First-principles data

According to r2SCAN on r2SCAN+rVV10 geometries, one H2 molecule in standard-density a-SiO2 network prepared by the bond-switch technique (at one cell's lowest site, centred 3.06 Å from the nearest atom of the undisturbed glass, closest contact H to O 2.77 Å) (remark: not checked against measurements; the glass is a bond-switching model) has an insertion energy (from the gas phase, negative when bound) of -0.04 eV.
According to HSE06 on r2SCAN geometries, an In atom (bonded to 5 O; 3.55 Å from the defect) at an O vacancy holding one H (charge +1; as H on metal; the missing O was bonded to 2 In and 2 Zn; nearest metals Zn at 1.9 Å, In at 2.1 Å, In at 2.9 Å, Zn at 3.1 Å and Ga at 3.1 Å) in amorphous In-Ga-Zn oxide (In:Ga:Zn = 3:1:2) (remark: such values missed their lab check, which had only other elements; a learned potential made the glass) has a C_Q(¹¹⁵In) of 188 MHz.
At the ωB97M-V with measured sublimation enthalpies and rev-vdW-DF2's formation energy of the solid level, the reaction IrCl(CO)3(g) + SiH3CH3(g) → IrSi(s) + 3 CO(g) + H2(g) + CH3(g) + HCl(g) (remark: this method missed its lab check) shows a reaction enthalpy at 298 K of 1.71 eV.
At the r2SCAN level, an O atom (bonded to 2 In and 2 Zn at 1.97 to 2.25 Å) in In-Zn-O in the amorphous phase (In:Zn at. ratio 1:3) (defect-free, quenched sample 2) (remark: such values missed their lab check; a learned potential made the glass) shows a ¹⁷O quadrupolar coupling constant C_Q of 2.01 MHz and a quadrupole asymmetry parameter η of 0.71.
According to r2SCAN, an O atom (bonded to 1 In, 1 Ga and 1 Zn; 3.62 Å from the defect) at an O vacancy (charge 0; the missing O was bonded to 1 In, 1 Ga and 2 Zn; nearest metals Ga at 1.7 Å, In at 1.8 Å, Zn at 2.5 Å, Zn at 2.6 Å and Ga at 3.4 Å) in amorphous InGaZnO4 (cooled at 270 K/ps) (remark: such values missed their lab check; a learned potential made the glass) has a ¹⁷O quadrupolar coupling constant C_Q of -4.58 MHz and a quadrupole asymmetry parameter η of 0.86.
At the transition-state theory on rev-vdW-DF2//r2SCAN+rVV10 level, the reaction O-H* + MoO2(acac)2 → O-MoO(OH)(acac)2* (MoO2(acac)2 = bis(acetylacetonato)dioxomolybdenum) on β-Si3N4(0001) with 6.0 OH/nm² and 6.0 NH/nm² (1.50 nm² cell, gas at 10 Pa) (remark: this method missed its lab check on sticking probabilities; a higher saddle may lie on the way; an unconfirmed saddle; from a constrained structure, not a true saddle; the slab has a lower form; with estimated vibrations) shows a log10 of the forward rate constant from the adsorbed state (s⁻¹) at 250 °C of 1.2.
At the r2SCAN-D4//ωB97X-D3(BJ) level, gaseous TiI (name: titanium monoiodide) (remark: the doublet is spin-contaminated, so the true gap may differ much) shows a doublet–quartet electronic energy gap (E_D − E_Q) of 0.62 eV.
At the RPBE//rev-vdW-DF2 level, TiI4* → TiI3* + I* on Si/Ti-terminated Ti5Si3(0001) (remark: this method puts whole depositions too far uphill; its magnetic state may differ from rev-vdW-DF2's; the program warned about an electronic state) shows a reaction energy for separately adsorbed reactants and products of -2.34 eV.